PET-OMAD-S+D3(BJ) (machine-learned potential) gives W$_2$S$_3$Se (P3m1) (under biaxial strain of +1% in the (0001) plane, other dimensions fixed) an elastic strain energy of 3.300 meV atom⁻¹ and a mean in-plane stress (negative in compression) of 3.027 GPa.
PET-OMAD-S (machine-learned potential) gives Ta2O5 (Pmmn) (+0.75% uniaxial strain along [010]) (remark: doubtful) an elastic strain energy of 0.575 meV atom⁻¹ and a uniaxial stress σ (positive in tension) of 1.824 GPa.
GGA-PBE gives GaAlN$_2$ (P3m1) ((0001) biaxial strain, ε = -3%) an elastic strain energy of 28.82 meV atom⁻¹ and a mean in-plane stress (negative in compression) of -14.28 GPa.
PET-OMat-S (machine-learned potential) gives Ni$_2$GeSi (Pmn2$_1$) ((001) biaxial strain, ε = +1%) an elastic strain energy of 1.635 meV atom⁻¹ and a mean in-plane stress (negative in compression) of 2.025 GPa.